O vacancy next to 2 substitutional N on 2 neighboring O sites, near the interface of amorphous SiO2 on amorphous InGaZnO4, 0.8 Å into the amorphous InGaZnO4 from interface 1 by r2SCAN (remark: one site in one model; a lower structure may be missing; involves a charge at which two N have bonded as N2 or its anion; includes a wider rearrangement of the stack; an unsure charge correction; not checked against measurements) -> ΔE_pass vs. gas-phase N2 and O2 molecules, negative if exothermic, E_F at the mid-gap of a-InGaZnO4 6.43 eV